{"formula": "Cd2 O4 S1", "sg": "#13", "xc": "PBE", "average Cd-site bond length (4 nearest neighbors) [Å]": 2.450}
{"formula": "ordered Mg0.375Cd0.625O", "sg": "#6", "xc": "LDA", "average Cd-site bond length (4 nearest neighbors) [Å]": 2.156}